ordered In₀.₅Al₀.₅P₀.₅As₀.₅ (space group R3m, rhombohedral), applied [11̄00]–[0001] shear of +2.25% / HSE06+D3(BJ) / calculated Eg (direct) 1.379 eV